First-principles data

Task: estimate the GGA-PBE result for the HfZrNbN3 (11-20) surface (#156) (4.8 Å film).
Answer: mean distance to the nearest neighbour 2.161 Å, distance between the film's outermost nuclei 3.134 Å and shortest distance between two atoms 2.127 Å

Q: What does GGA-PBEsol give for the RbMnSb (100) surface (#129) (9.2 Å film) (remark: not the ground state)?
A: The mean distance to the nearest neighbour is 2.900 Å, the distance between the film's outermost nuclei is 7.779 Å and the shortest distance between two atoms is 2.577 Å.

Q: What does GGA-PBEsol give for the TiCoNiAl (110) surface (#99) (4.1 Å film)?
A: The mean distance to the nearest neighbour is 2.394 Å, the distance between the film's outermost nuclei is 2.408 Å and the shortest distance between two atoms is 2.335 Å.

Task: estimate the r²SCAN+D3(BJ) result for a 2D sheet of 3R-GaSe (3 layers).
Answer: mean distance to the nearest neighbour 2.444 Å, height between the outermost atoms 20.84 Å and mean spacing of the layers 8.044 Å

Task: estimate the GGA-PBEsol result for the PtBi2 (100) surface (#139) (6.8 Å film).
Answer: mean distance to the nearest neighbour 2.770 Å, distance between the film's outermost nuclei 4.681 Å and shortest distance between two atoms 2.724 Å

Q: What does GGA-PBEsol give for the (11-20) surface of AgBiS2 (R-3m) (6.0 Å film)?
A: The mean distance to the nearest neighbour is 2.635 Å, the distance between the film's outermost nuclei is 4.011 Å and the shortest distance between two atoms is 2.582 Å.

Task: estimate the PBE+D3(BJ) result for a 2D sheet of TaSeTe (#160) (3 layers).
Answer: mean distance to the nearest neighbour 2.661 Å, height between the outermost atoms 16.59 Å and mean spacing of the layers 6.536 Å

Task: estimate the GGA-PBE result for the (100) surface of Sc3GaN4 (I4/mmm) (6.7 Å film).
Answer: mean distance to the nearest neighbour 2.175 Å, distance between the film's outermost nuclei 4.427 Å and shortest distance between two atoms 2.086 Å

Q: What does DFT-LDA give for the (001) surface of FeSi-type RuSi (P213) (4.7 Å film)?
A: The mean distance to the nearest neighbour is 2.362 Å, the distance between the film's outermost nuclei is 2.993 Å and the shortest distance between two atoms is 2.359 Å.

Q: What does GGA-PBE give for a slab cut parallel to the (110) plane of HfPd2 (about 10 Å thick, with Au for the outermost Pd)?
A: The mean distance to the nearest neighbour is 2.785 Å, the height between the outermost atoms is 7.398 Å and the distance from a replaced site to the nearest atom of the rest of the film is 2.828 Å.

Task: estimate the GGA-PBEsol result for the (11-20) surface of In2NSb (R3m) (5.8 Å film).
Answer: mean distance to the nearest neighbour 2.303 Å, distance between the film's outermost nuclei 5.060 Å and shortest distance between two atoms 2.082 Å

Q: What does GGA-PBE give for the WGe2 (100) surface (#139) (10.0 Å film)?
A: The mean distance to the nearest neighbour is 2.665 Å, the distance between the film's outermost nuclei is 8.494 Å and the shortest distance between two atoms is 2.587 Å.

Task: estimate the GGA-PBE result for the (100) surface of Pb5S4Se (Immm) (6.4 Å film).
Answer: mean distance to the nearest neighbour 2.916 Å, distance between the film's outermost nuclei 4.303 Å and shortest distance between two atoms 2.878 Å

Q: What does DFT-LDA give for the YTaC2 (10-10) surface (#166) (3.8 Å film)?
A: The mean distance to the nearest neighbour is 1.946 Å, the distance between the film's outermost nuclei is 3.396 Å and the shortest distance between two atoms is 1.574 Å.

Q: What does GGA-PBEsol give for the (11-20) surface of CuNbO3 (R-3c) (10.3 Å film)?
A: The mean distance to the nearest neighbour is 1.879 Å, the distance between the film's outermost nuclei is 10.25 Å and the shortest distance between two atoms is 1.786 Å.

Q: What does GGA-PBE give for the Zn2SeTe (11-20) surface (#160) (4.2 Å film)?
A: The mean distance to the nearest neighbour is 2.459 Å, the distance between the film's outermost nuclei is 2.785 Å and the shortest distance between two atoms is 2.405 Å.

Q: What does GGA-PBEsol give for the (11-20) surface of CoCuSn2 (P-3m1) (7.9 Å film)?
A: The mean distance to the nearest neighbour is 2.519 Å, the distance between the film's outermost nuclei is 5.957 Å and the shortest distance between two atoms is 2.508 Å.

Task: estimate the PBE+D3(BJ) result for a 2D sheet of TaSTe (#160) (3 layers).
Answer: mean distance to the nearest neighbour 2.577 Å, height between the outermost atoms 16.18 Å and mean spacing of the layers 6.399 Å

Q: What does GGA-PBEsol give for the AlN (110) surface (#225) (17.2 Å film)?
A: The mean distance to the nearest neighbour is 1.984 Å, the distance between the film's outermost nuclei is 15.66 Å and the shortest distance between two atoms is 1.928 Å.

Task: estimate the rev-vdW-DF2 result for a 2D sheet of Ge2SSe (#11) (2 layers).
Answer: mean distance to the nearest neighbour 2.478 Å, height between the outermost atoms 8.169 Å and mean spacing of the layers 5.474 Å

Task: estimate the GGA-PBEsol result for the AgGaSeTe (11-20) surface (#156) (5.8 Å film) (remark: doubtful: the cells may differ in a second way, such as a distortion that only some of them made, so their differences needn't come from the stated change).
Answer: mean distance to the nearest neighbour 2.514 Å, distance between the film's outermost nuclei 5.234 Å and shortest distance between two atoms 2.439 Å

Task: estimate the GGA-PBEsol result for the (11-20) surface of Sn2GeSeTe2 (P3m1) (8.5 Å film).
Answer: mean distance to the nearest neighbour 2.775 Å, distance between the film's outermost nuclei 6.746 Å and shortest distance between two atoms 2.567 Å

Q: What does PBE+D3(BJ) give for a 2D sheet of InGaSeTe (#156) (2 layers)?
A: The mean distance to the nearest neighbour is 2.643 Å, the height between the outermost atoms is 13.38 Å and the mean spacing of the layers is 8.042 Å.

Q: What does GGA-PBEsol give for the SnGeO4 (100) surface (#65) (9.7 Å film)?
A: The mean distance to the nearest neighbour is 1.910 Å, the distance between the film's outermost nuclei is 9.162 Å and the shortest distance between two atoms is 1.805 Å.

Q: What does GGA-PBE give for a slab cut parallel to the (001) plane of ScN (about 9 Å thick, with In for the outermost Sc)?
A: The mean distance to the nearest neighbour is 2.247 Å, the height between the outermost atoms is 6.989 Å and the distance from a replaced site to the nearest atom of the rest of the film is 2.253 Å.

Task: estimate the GGA-PBEsol result for a slab cut parallel to the (110) plane of MgO (about 12 Å thick, with Cu for the outermost Mg).
Answer: mean distance to the nearest neighbour 2.051 Å, height between the outermost atoms 10.27 Å and distance from a replaced site to the nearest atom of the rest of the film 2.031 Å

Q: What does r²SCAN give for the AgTlSe (010) surface (#62) (9.2 Å film)?
A: The mean distance to the nearest neighbour is 2.753 Å, the distance between the film's outermost nuclei is 7.450 Å and the shortest distance between two atoms is 2.495 Å.

Q: What does GGA-PBEsol give for the LaY3O6 (010) surface (#8) (5.5 Å film)?
A: The mean distance to the nearest neighbour is 2.171 Å, the distance between the film's outermost nuclei is 4.311 Å and the shortest distance between two atoms is 2.066 Å.

Q: What does r²SCAN give for the LaLuO3 (010) surface (#11) (7.5 Å film) (remark: doubtful: the cells may differ in a second way, such as a distortion that only some of them made, so their differences needn't come from the stated change)?
A: The mean distance to the nearest neighbour is 2.189 Å, the distance between the film's outermost nuclei is 6.154 Å and the shortest distance between two atoms is 2.059 Å.

Task: estimate the GGA-PBE result for the TiHfCN (110) surface (#123) (9.0 Å film).
Answer: mean distance to the nearest neighbour 2.147 Å, distance between the film's outermost nuclei 6.838 Å and shortest distance between two atoms 2.005 Å

Task: estimate the PBE+D3(BJ) result for a sheet of HfSeS (P3m1) (3 layers).
Answer: mean distance to the nearest neighbour 2.586 Å, height between the outermost atoms 15.08 Å and mean spacing of the layers 6.019 Å

Q: What does GGA-PBEsol give for the RuCoSi2 (100) surface (#4) (13.7 Å film)?
A: The mean distance to the nearest neighbour is 2.306 Å, the distance between the film's outermost nuclei is 12.50 Å and the shortest distance between two atoms is 2.279 Å.